DFT results

With PET-OMat-S (machine-learned potential), we obtain for orthorhombic In2AlAs2Sb in Imm2 a shear modulus (Hill average) of 25.90 GPa, a Young's modulus (Hill average) of 65.97 GPa, a Poisson's ratio (Hill average) of 0.273, a Vickers hardness (empirical estimate) of 3.911 GPa, a longitudinal speed of sound in a polycrystal of 4.106 km/s and a transverse speed of sound in a polycrystal of 2.293 km/s.
With HSE06@PBE, we obtain for CdZrO3 in R3c (+1% biaxial strain in the (10-10) plane, other dimensions held) a computed band gap of 4.05 eV.
Calculations on a 2D form of BiAsSTe2 with HSE06@PBE (remark: doubtful) yield an ionization energy of 5.44 eV.
With MEAM (force field), we obtain for monoclinic MnFe5 in P2/m a volume of 11.8 Å³/atom.
Calculations on orthorhombic FeCoNi2 in Pmmm with PBEsol (remark: not the ground state) yield a density of states within about 0.4 eV of the Fermi level of 1.575 states/eV per atom and a largest spin moment on one atom of 2.411 μB.
With PBEsol, we obtain for cubic KEuHfWO6 in F-43m (pressure: 1.5 GPa) a largest spin moment on one atom of 6.729 μB.
With SevenNet-0 (machine-learned potential), we obtain for hexagonal Cs2ThF6 in P-62m a shear modulus (Hill average) of 15.65 GPa, a Young's modulus (Hill average) of 41.56 GPa, an elastic constant C11 of 64.03 GPa, an elastic constant C12 of 34.02 GPa, an elastic constant C13 of 18.08 GPa and an elastic constant C33 of 94.73 GPa.
With PET-OMat-S+D3(BJ) (machine-learned potential), we obtain for monoclinic Cd2ZnCl6 in C2/m a volume of 23.9 Å³/atom.
Calculations on AgCrSeTe in R3m (-1.5% biaxial strain in the (0001) plane) with PBE yield a largest spin moment on one atom of 2.746 μB.
With PBEsol, we obtain for orthorhombic ordered In0.75Ga0.25S in Cmmm a volume of 21.1 Å³/atom.
With PBEsol, we obtain for tetragonal Cu2TlInSe4 in I-4 ([001] axis strained uniaxially by -2.4%) a computed band gap of 0.00 eV.
Calculations on trigonal ScInGa2O6 in P3m1 (pressure: 2 GPa) with PBEsol yield a lattice constant a of 3.304 Å, a lattice constant c of 12.10 Å, a density of 5.736 g/cm³, a mean distance to the nearest neighbour of 2.007 Å, a shortest distance from In to its first shell of neighbours of 2.182 Å and a longest distance from In to its first shell of neighbours of 2.192 Å.